Simulation summary

Task: estimate the rev-vdW-DF2 result for the band of the Si-N stretch of N bonded to two C and Si (mixed with the symmetric N-C stretch of CH3 bonded to N; one mode per cell) at the reacting site after the step SiMe3(NMe2) → SiMe3* + NMe2* on clean β-Si3N4(0001) slab (supercell cross-section 1.5 nm²) (remark: the product may have lower forms).
Answer: average length of the stretching bonds 1.713 angstrom

Task: estimate the rev-vdW-DF2 result for Zr in place of one Ti atom 4.0 Å below the Al-terminated Al3Ti(110) surface.
Answer: Δz of Zr from the topmost clean-surface atoms (positive outward) -3.98 angstrom, Zr displacement from the ideal lattice site 0.04 angstrom, distance between Zr and the closest Al atom 2.76 angstrom, QTAIM charge of Zr 0.66 e and maximum host-atom displacement 0.11 angstrom

Q: What does r²SCAN give for interstitial H near the interface of SiO2 on the polar faces of GaN (1.8 Å into the amorphous SiO2 from interface 1, the Ga face, (0001), of GaN against SiO2, bonded to 1 O at charge +1, bonded to 1 Ga at charge -1) (remark: one site in one model; the same calculation in HSE06 missed its lab check)?
A: The defect transition level (+1/-1) above EV of GaN is 1.87 eV.

Task: estimate the HSE06 result for Zn on Sn's site next to a vacancy of O in rutile SnO2 (P42/mnm) (charge +1, spin 1/2, about Cs symmetry, nucleus: Sn with 6 O at 2.02 to 2.15 Å, 2.15 Å from the atom with the most spin) (remark: the isotropic part lacks core polarization).
Answer: Fermi contact term of the ¹¹⁹Sn hyperfine interaction 145 MHz and anisotropic ¹¹⁹Sn hyperfine coupling constant b (A∥ = a + 2b) 5.63 MHz

Task: estimate the PBEsol result for the band of the symmetric Hf-O stretch of O bonded to Hf and Si (mixed with the Si-O stretch of O bonded to Hf and Si; one mode per cell) at the reacting site after the step O-H* + O-HfCl3* → (O)2HfCl2* + HCl (earlier: HfCl4 binds at O-H and loses Cl as HCl) on Si(100)-(2×1), with one OH and one H on each dimer, and every OH on the same side of the row (1.2 nm² cell) (remark: the product may have lower forms).
Answer: wave number (harmonic) 518 1/cm

Task: estimate the r2SCAN with a full core hole result for an O atom (neighbours Zn at 1.88 Å (which has 4 O), Zn at 1.90 Å (4 O), Zn at 1.90 Å (4 O)) in amorphous Ga-Zn oxide (Ga:Zn = 1:5) (defect-free, quenched sample 5, 1 eV broadening, energy scale calibrated to ZnO's measured peak) (remark: not checked against measurements; a learned potential made the glass).
Answer: σ_peak (O K-edge absorption, 1st of 3 peaks) 0.87 Mb, X-ray absorption cross-section σ at the 2nd of 3 O K-edge peaks 0.83 Mb and σ_abs at the 3rd of 3 O K-edge peaks 0.46 Mb

Q: What does r²SCAN give for the V_Al–F complex in hexagonal titanium aluminum nitride (Ti2AlN) (P63/mmc) (F neighboring 3 Ti, incl. Al vacancy formation, μ_F from F2(g), μ_Al from pure Al) (remark: not checked against measurements)?
A: The solution energy without ZPE correction is -1.41 eV and the E_sol (with ZPE) is -1.37 eV.

Task: estimate the r2SCAN+rVV10 on r2SCAN geometries result for an excess Ag atom dissolved in methylated organosilicate (SiCOH), one –CH3 per Si (defect charge 0, ensemble average over cells) (remark: not checked against measurements; the glass is a bond-switching model).
Answer: barrier to diffuse 10 Å from its lowest-energy site 0.39 eV

Q: What does r2SCAN ΔSCF give for an O atom (bonded to 1 Si at 1.68 Å, 2 Hf at 2.18 to 2.26 Å and 1 Ti at 2.34 Å; bonded to the added Si; 2.3 Å into the monoclinic HfO2(010) from the electrode's outer plane) at Si on Hf's site (3.1 Å into the monoclinic HfO2(010) from the electrode's outer plane) in a stack of MIM structure with a monoclinic HfO2(010) dielectric and TiN(001) electrodes (remark: atoms' shifts narrowly missed their lab check; one small model of the interface; the stack has a lower, rebuilt form; includes a wider rearrangement of the stack; the shift's zero is unsure by a few tenths of an eV)?
A: The O 1s core-level shift relative to the mean binding energy 3 to 5.5 Å from the metal in defect-free monoclinic HfO2(010) is 1.47 eV.

Q: What does ωB97X-D3(BJ) give for gaseous Ni(CH3O)(dmap) (dmap: 1-dimethylamino-2-propoxide)?
A: The dipole moment is 3.08 D.

Task: estimate the DD-r2SCAN result for magnesium incorporated on the gallium sublattice next to a gallium-on-arsenic antisite (Mg_{Ga}–Ga_{As}) in ZB GaAs (ground-state configuration in each charge state).
Answer: trap level Et − Ev (1-/0) 0.28 eV, pressure coefficient of ε(0/-1) − EV -8 meV/GPa and d[EC − ε(0/-1)]/dP 122 meV/GPa

Q: What does r²SCAN give for oxygen vacancy near the SiO2/Si(110) interface (2.6 Å inside amorphous SiO2 from interface 2, site with 2 bonds to Si, EF set at EV of Si, exchange with O2 molecules) (remark: one site in one model; the carrier is trapped on other atoms nearby; its rebonding leaves an atom further out short of a bond; not checked against measurements)?
A: The formation energy (q = +1) is 6.40 eV.